Computed values

1. InGaZnO₄ in a low-density amorphous state at 4.75 g/cm³, In atom (bonded to 4 O; 3.24 Å from the defect) at interstitial H (charge +1; as a hydroxyl; nearest metals Zn at 2.5 Å, In at 2.6 Å, Zn at 2.6 Å, In at 2.8 Å and In at 3.0 Å): r²SCAN (remark: not checked against measurements; a learned potential made the glass; without the cell's charged background, about 0.2 eV higher per unit of positive charge; with the core hole its sign may differ) In 1s binding energy shift without final-state effects, relative to the In average in the defect-free film 0.62 eV, initial-state chemical shift of the In 1s XPS binding energy from the same atom's defect-free value 0.18 eV
2. non-crystalline In₂O₃, In atom (bonded to 5 O; 3.80 Å from the defect) at interstitial H (charge +1; as a hydroxyl; nearest metals In at 2.7 Å, In at 2.7 Å, In at 2.8 Å, In at 3.1 Å and In at 3.3 Å): r²SCAN (remark: not checked against measurements; a learned potential made the glass; includes a lasting rearrangement of the glass; without the cell's charged background, about 0.2 eV higher per unit of positive charge; with the core hole its sign may differ) In 1s binding energy shift without final-state effects, relative to the In average in the defect-free film -0.36 eV, initial-state chemical shift of the In 1s XPS binding energy from the same atom's defect-free value 0.16 eV
3. amorphous 4:2:3 indium-gallium-zinc oxide, In atom (bonded to 5 O; 3.81 Å from the defect) at an O vacancy (charge 0; the missing O was bonded to 3 In and 1 Zn; nearest metals In at 1.8 Å, Zn at 1.8 Å, In at 2.5 Å, In at 3.1 Å and Zn at 3.6 Å): r²SCAN (remark: not checked against measurements; a learned potential made the glass; with the core hole its sign may differ) In 1s binding energy shift without final-state effects, relative to the In average in the defect-free film 0.28 eV, initial-state chemical shift of the In 1s XPS binding energy from the same atom's defect-free value 0.04 eV
4. amorphous 3:1:2 indium-gallium-zinc oxide, In atom (bonded to 5 O; 3.45 Å from the defect) at interstitial H (charge -1; as H on metal; nearest metals In at 1.7 Å, Ga at 2.9 Å, In at 3.0 Å, In at 3.4 Å and In at 3.4 Å): r²SCAN (remark: not checked against measurements; a learned potential made the glass; usually not the lowest form at this charge; without the cell's charged background, about 0.2 eV higher per unit of positive charge; with the core hole its sign may differ) In 1s binding energy shift without final-state effects, relative to the In average in the defect-free film 0.00 eV, initial-state chemical shift of the In 1s XPS binding energy from the same atom's defect-free value 0.01 eV
5. amorphous 3:1:1 indium-gallium-zinc oxide, In atom (with a share of the trapped electrons; neighbours O at 2.14, 2.15, 2.31 and 2.33 Å; nearest metal In at 3.04 Å; 2.55 Å from the defect) at interstitial H (charge -1; as a hydroxyl; nearest metals In at 2.5 Å, In at 2.6 Å, In at 2.7 Å, Zn at 2.8 Å and In at 2.8 Å): r²SCAN (remark: not checked against measurements; a learned potential made the glass; metals trap two of the electrons, and in HSE06 such forms are almost never as stable as charge +1; includes a lasting rearrangement of the glass; without the cell's charged background, about 0.2 eV higher per unit of positive charge; with the core hole its sign may differ) In 1s binding energy shift without final-state effects, relative to the In average in the defect-free film 0.25 eV, initial-state chemical shift of the In 1s XPS binding energy from the same atom's defect-free value 0.28 eV
6. In-Zn-O in the amorphous phase (In:Zn at. ratio 1:2), In atom (bonded to 6 O; 3.31 Å from the defect) at an O vacancy (charge +2; the missing O was bonded to 4 In; nearest metals In at 2.4 Å, In at 2.4 Å, In at 2.5 Å, In at 2.7 Å and Zn at 3.0 Å): r²SCAN (remark: not checked against measurements; a learned potential made the glass; the structure isn't a minimum in HSE06; without the cell's charged background, about 0.2 eV higher per unit of positive charge; with the core hole its sign may differ) In 1s binding energy shift without final-state effects, relative to the In average in the defect-free film -0.05 eV, initial-state chemical shift of the In 1s XPS binding energy from the same atom's defect-free value -0.08 eV
7. amorphous 5:1:3 indium-gallium-zinc oxide, In atom (with a share of the trapped electrons; neighbours O at 2.03, 2.23, 2.25, 2.25 and 2.30 Å; nearest metal Zn at 2.79 Å; 2.03 Å from the defect) at an O vacancy (charge 0; the missing O was bonded to 3 In and 1 Zn; nearest metals Zn at 1.6 Å, In at 2.0 Å, In at 2.2 Å, In at 2.4 Å and In at 3.6 Å): r²SCAN (remark: not checked against measurements; a learned potential made the glass; it may ionize in a larger cell; with the core hole its sign may differ) In 1s binding energy shift without final-state effects, relative to the In average in the defect-free film -0.16 eV, initial-state chemical shift of the In 1s XPS binding energy from the same atom's defect-free value 0.39 eV
8. amorphous 1:1:2 indium-gallium-zinc oxide, In atom (with a share of the trapped electrons; neighbours O at 2.07, 2.27, 2.28 and 2.32 Å; nearest metal Zn at 2.56 Å; 1.97 Å from the defect) at an O vacancy holding one H (charge -1; as H on metal; the missing O was bonded to 1 In and 2 Zn; nearest metals Zn at 1.6 Å, Zn at 1.9 Å, In at 2.0 Å, Zn at 3.0 Å and Zn at 3.1 Å): r²SCAN (remark: not checked against measurements; a learned potential made the glass; it may ionize in a larger cell; metals trap two of the electrons, and in HSE06 such forms are almost never as stable as charge +1; without the cell's charged background, about 0.2 eV higher per unit of positive charge; with the core hole its sign may differ) In 1s binding energy shift without final-state effects, relative to the In average in the defect-free film -0.29 eV, initial-state chemical shift of the In 1s XPS binding energy from the same atom's defect-free value -0.06 eV
9. amorphous In-Ga-Zn oxide (In:Ga:Zn = 2:1:1), In atom (bonded to 5 O; 2.84 Å from the defect) at interstitial H (charge -1; as a hydroxyl; nearest metals Zn at 2.5 Å, Zn at 2.6 Å, Ga at 2.7 Å, In at 2.8 Å and Ga at 3.0 Å): r²SCAN (remark: not checked against measurements; a learned potential made the glass; the structure isn't a minimum in HSE06; metals trap two of the electrons, and in HSE06 such forms are almost never as stable as charge +1; includes a lasting rearrangement of the glass; without the cell's charged background, about 0.2 eV higher per unit of positive charge; with the core hole its sign may differ) In 1s binding energy shift without final-state effects, relative to the In average in the defect-free film 0.08 eV, initial-state chemical shift of the In 1s XPS binding energy from the same atom's defect-free value 0.21 eV
10. amorphous In-Ga-Zn oxide (In:Ga:Zn = 4:1:1), In atom (bonded to 5 O and 1 H; to 5 O without the defect; 2.04 Å from the defect) at interstitial H (charge -1; as H on metal; nearest metals In at 1.9 Å, Zn at 2.0 Å, In at 2.0 Å, Ga at 3.2 Å and In at 3.5 Å): r²SCAN (remark: not checked against measurements; a learned potential made the glass; usually not the lowest form at this charge; without the cell's charged background, about 0.2 eV higher per unit of positive charge; with the core hole its sign may differ) In 1s binding energy shift without final-state effects, relative to the In average in the defect-free film -0.20 eV, initial-state chemical shift of the In 1s XPS binding energy from the same atom's defect-free value -0.03 eV
11. amorphous In-Ga-Zn oxide (In:Ga:Zn = 10:1:1), In atom (bonded to 6 O; 2.71 Å from the defect) at interstitial H (charge +1; as a hydroxyl; nearest metals In at 2.5 Å, In at 2.6 Å, In at 2.7 Å, In at 2.9 Å and In at 3.1 Å): r²SCAN (remark: not checked against measurements; a learned potential made the glass; includes a lasting rearrangement of the glass; without the cell's charged background, about 0.2 eV higher per unit of positive charge; with the core hole its sign may differ) In 1s binding energy shift without final-state effects, relative to the In average in the defect-free film -0.27 eV, initial-state chemical shift of the In 1s XPS binding energy from the same atom's defect-free value 0.08 eV
12. amorphous 5:1:6 indium-gallium-zinc oxide, In atom (bonded to 5 O; 3.08 Å from the defect) at interstitial H (charge -1; as a hydroxyl; nearest metals In at 2.6 Å, In at 2.7 Å, In at 2.7 Å, Zn at 2.8 Å and Ga at 2.9 Å): r²SCAN (remark: not checked against measurements; a learned potential made the glass; metals trap two of the electrons, and in HSE06 such forms are almost never as stable as charge +1; includes a lasting rearrangement of the glass; without the cell's charged background, about 0.2 eV higher per unit of positive charge; with the core hole its sign may differ) In 1s binding energy shift without final-state effects, relative to the In average in the defect-free film -0.16 eV, initial-state chemical shift of the In 1s XPS binding energy from the same atom's defect-free value 0.10 eV